Simulation summary

BeBrCl (space group Pbam), -1% uniaxial strain along [001]; PBE+D3(BJ) (remark: without LO-TO splitting); highest optical phonon frequency at Γ 657 cm-1
GaSc3AlN5 (space group Cm); PET-OMAD-S (machine-learned potential) (remark: without LO-TO splitting); highest optical phonon frequency at Γ 655 cm-1